1. La on Si's site with added H near the interface of nitrided SiO2 on the polar faces of 4H-SiC, 2.9 Å into the 4H-SiC from interface 1, the Si face, (0001), of 4H-SiC against nitrided SiO2: HSE06 (remark: one site in one model; shallow levels aren't counted) stable charge state q at E$_F$ = E$_V$ (4H-SiC) 1 e, stable charge state for E$_F$ at the 4H-SiC conduction band minimum -1 e